Computed values

DFT (r2SCAN) run on geikielite (magnesium metatitanate), (10-14)-oriented surface finished: ionization potential = 7.20 eV
r2SCAN+D4 run on hafnium chloronitride (space group R-3m), (0001)-oriented surface finished: ionization potential = 6.87 eV
r2SCAN+D4 run on RhOF (space group Pmmn), (001)-oriented surface finished: ionization potential = 7.07 eV
r2SCAN+rVV10 run on CaBiO2Cl (space group P2_1/m), (001)-oriented surface finished: ionization potential = 6.66 eV
DFT (r2SCAN) run on cubic PbTiO3 (space group Pm-3m), (100) surface finished: ionization potential = 5.62 eV; vs observed: PbTiO3 (P4mm): ionisation energy = 6.9 eV (valence band maximum relative to vacuum)
DFT (r2SCAN) run on monoclinic lithium metatitanate, (13-3)-oriented surface finished: ionization potential = 6.21 eV
r2SCAN+rVV10 run on Bi2OCl2F2 (space group C2/m), (001)-oriented surface finished: ionization potential = 7.46 eV
DFT (PBE) run on cubic argentous oxide (space group Pn-3m), (111)-oriented surface finished: ionization potential = 5.43 eV